tetragonal Ba$_{2}$SrInO [P4/mmm] was studied in r2SCAN+rVV10, where its formation enthalpy equals -1.45 eV/atom.